First-principles data

Formula & System & Method & Remark & Change in transition-state energy from the clean surface, with both energies relative to the gas [eV] \\
\hline
the reaction SiH2I2* → SiH2I* + I* on Si-terminated IrSi(011) (axes b < a < c) precovered with 4.4 PF3 per nm² & 1.57 nm² cell & r2SCAN+rVV10//rev-vdW-DF2 & the same calculation in rev-vdW-DF2 missed its lab check on clean surfaces' barriers; it binds differently on the clean surface; the clean surface's value is doubtful & 1.33 \\
the reaction MoO2(acac)2* → MoO(acac)2* + O* on Mo(321) precovered with 1.2 acac per nm² & 1.67 nm² cell, acac: acetylacetonate & optB88-vdW//rev-vdW-DF2 & the same calculation in rev-vdW-DF2 missed its lab check on clean surfaces' barriers; the saddle has no imaginary mode on a rigid slab; the clean surface was searched harder than the layer; it binds differently on the clean surface & 0.41 \\
reaction Ni(iPr-amd)2* → Ni(iPr-amd)* + iPr-amd* on Al/Ni-terminated NiAl(110) precovered with 2.4 CH3 per nm² & 1.64 nm² cell, iPr-amd: N,N'-diisopropylacetamidinate & r2SCAN+rVV10//rev-vdW-DF2 & the same calculation in rev-vdW-DF2 missed its lab check on clean surfaces' barriers; the clean surface was searched harder than the layer; only an estimate, as no saddle converged; it binds differently on the clean surface & 0.10 \\
reaction Ir(EtCp)(cod)* → Ir(cyclo[C(CHCH3)CHCHCHCH])(cod)* + H* on Ir(211) precovered with 1.1 (EtCp) per nm² & 1.82 nm² cell, cod: 1,5-cyclooctadiene & r2SCAN+rVV10//rev-vdW-DF2 & the same calculation in rev-vdW-DF2 missed its lab check on clean surfaces' barriers; the layer rearranges into a higher form than its reference, and a lower one may exist; the search may have missed a lower arrangement of the layer; the clean surface was searched harder than the layer & 0.73 \\
reaction Ru(Me-amd)2(CO)2* + H* → Ru(Me-amd)(CO)2* + HMe-amd* on Ru(0001) precovered with 10.1 H per nm² & 1.59 nm² cell, HMe-amd: N,N'-dimethylacetamidine, Me-amd: N,N'-dimethylacetamidinate & optB88-vdW//rev-vdW-DF2 & the same calculation in rev-vdW-DF2 missed its lab check on clean surfaces' barriers; the search may have missed a lower arrangement of the layer; the clean surface's value is doubtful; the barrier may be too low, as DFT didn't follow the whole path; the clean surface was searched harder than the layer; the clean surface's cell may differ in width & 0.59 \\
the reaction SiH3Cl* → SiH2Cl* + H* on Si-terminated CoSi2(111) precovered with 1.8 PF3 per nm² & 1.12 nm² cell & r2SCAN+rVV10//rev-vdW-DF2 & the same calculation in rev-vdW-DF2 missed its lab check on clean surfaces' barriers; the saddle is mainly another motion than the bond's breaking; DFT didn't follow the whole path; the clean surface's value is doubtful & 0.17 \\
WF$_{6}$* + H* → WF$_{5}$* + HF* step on Si-terminated WSi$_{2}$(112) (tetragonal phase) at 7.2 nm⁻² H precoverage & surface cell area 1.24 nm² & r2SCAN+rVV10//rev-vdW-DF2 & the same calculation in rev-vdW-DF2 missed its lab check on clean surfaces' barriers; the layer rearranges into a higher form than its reference, and a lower one may exist; only an estimate, as no saddle converged; the clean surface's value is doubtful; it binds differently on the clean surface & 1.60 \\
the reaction Rh(MeCp)(chd)* + O* → Rh(cyclo[C(CH2)CHCHCHCH])(chd)* + OH* on Rh(211) precovered with 7.9 O per nm² & 1.78 nm² cell, chd: 1,3-cyclohexadiene & RPBE//rev-vdW-DF2 & the layer rearranges into a higher form than its reference, and a lower one may exist; it binds differently on the clean surface; the clean surface's cell may differ in width & 2.77 \\
reaction Pt(CH3)3(Cp)* → Pt(CH3)3* + (Cp)* on Si-terminated PtSi(011) (axes b < a < c) precovered with 5.7 I per nm² & surface cell area 1.58 nm² & rev-vdW-DF2 & this method missed its lab check on clean surfaces' barriers; the surface itself rearranges; the layer rearranges into a higher form than its reference, and a lower one may exist; the clean surface's value is doubtful; it binds differently on the clean surface & 0.73 \\
reaction Ti(C6H6)2* → Ti(cyclo[CCHCHCHCHCH])(C6H6)* + H* on Si-terminated C54-TiSi2(111) precovered with 13.2 H per nm² & surface cell area 1.82 nm² & optB88-vdW//rev-vdW-DF2 & the same calculation in rev-vdW-DF2 missed its lab check on clean surfaces' barriers; the layer has a lower arrangement that the search missed; the surface itself rearranges; counts from the reactant's rearranged layer; the search may have missed a lower arrangement of the layer; may include a further rebuilding of the surface; it binds differently on the clean surface & 0.54 \\
the reaction SiH3N(CH3)2* → SiH2N(CH3)2* + H* on Si-terminated MnP-type RhSi(011) (axes b < a < c) precovered with 12.6 Si per nm² & 1.58 nm² cell & r2SCAN+rVV10//rev-vdW-DF2 & the same calculation in rev-vdW-DF2 missed its lab check on clean surfaces' barriers; the search may have missed a lower arrangement of the layer; it binds differently on the clean surface & 1.27 \\
the reaction MoO2Br2* → MoO2Br* + Br* on Si-terminated Mo3Si(110) precovered with 7.4 Br per nm² & 1.35 nm² cell & rev-vdW-DF2 & this method missed its lab check on clean surfaces' barriers; only an estimate, as no saddle converged; it binds differently on the clean surface & 3.89 \\
the reaction Ru(acac)2(CO)2* → Ru(acac)2(CO)* + CO* on Al-terminated RuAl(100) precovered with 11.2 H per nm² & 1.61 nm² cell, acac: acetylacetonate & optB88-vdW//rev-vdW-DF2 & the same calculation in rev-vdW-DF2 missed its lab check on clean surfaces' barriers; it binds differently on the clean surface & -2.00 \\
the reaction Cu(acac)2* → Cu(acac)* + acac* on Al-terminated θ-CuAl2(001) precovered with 3.8 CH3 per nm² & 1.83 nm² cell, acac: acetylacetonate & RPBE//rev-vdW-DF2 & the surface itself rearranges; the search may have missed a lower arrangement of the layer; the clean surface's value is doubtful & 1.11 \\
dissociation of adsorbed Si$_{2}$H$_{6}$ into SiH$_{3}$SiH$_{2}$* and H* on Si-terminated MoSi$_{2}$(112) (tetragonal phase) bearing 1.8 C$_{6}$H$_{6}$ per nm² & surface cell area 1.65 nm² & rev-vdW-DF2 & this method missed its lab check on clean surfaces' barriers; DFT didn't follow the whole path; the clean surface's cell may differ in width; it binds differently on the clean surface & -0.17 \\
dissociation of adsorbed SiH$_{2}$Cl$_{2}$ into adsorbed SiH$_{2}$Cl and Cl on CH$_{2}$CHCH$_{2}$-precovered Ni/Si-terminated NiSi(111) (1.7 CH$_{2}$CHCH$_{2}$/nm²) & surface cell area 1.16 nm² & rev-vdW-DF2 & this method missed its lab check on clean surfaces' barriers; the saddle is mainly another motion than the bond's breaking; the clean surface's value is doubtful & -0.28 \\
elementary step AlCl₃* → AlCl₂* + Cl* on the Al termination of Al₃Ta(110) at 5.7 nm⁻² I precoverage & A = 1.4 nm² & optB88-vdW//rev-vdW-DF2 & the same calculation in rev-vdW-DF2 missed its lab check on clean surfaces' barriers; it binds differently on the clean surface & 1.14 \\
reaction Co(Me-amd)2* → Co(CH3NC(CH3)NCH2)(Me-amd)* + H* on Co/Si-terminated CoSi(100) precovered with 14.1 Si per nm² & 1.56 nm² cell, Me-amd: N,N'-dimethylacetamidinate & r2SCAN+rVV10//rev-vdW-DF2 & the same calculation in rev-vdW-DF2 missed its lab check on clean surfaces' barriers; the surface itself rearranges; the clean surface was searched harder than the layer; the slab's lower magnetic state isn't used; may be bound too weakly, as this method favours another spin; it binds differently on the clean surface & 1.91 \\